DFT results

Au3K3Sb2 in No. 166, -1.5% axial strain in the [0001] direction by GGA-PBE -> strain energy 0.729 meV atom⁻¹, uniaxial tensile stress (negative in compression) -0.481 GPa
InSn in Cmme, at 0.5 GPa by GGA-PBE -> lowest ω_opt(Γ) (< 0 if imaginary) 18.06 1/cm
15R-zinc sulphide in No. 160 by PET-OMat-S (machine-learned potential) -> relative energy vs. the P63mc polymorph 0.94 meV atom⁻¹
In4AuCo in No. 166, +2.4% isotropic strain within the (10-10) plane by CHGNet 0.3.0 (machine-learned potential) (remark: doubtful: it relaxed to a cell whose proportions differ from the given one's by over 8%) -> mean atomic volume 22.2 Å³/atom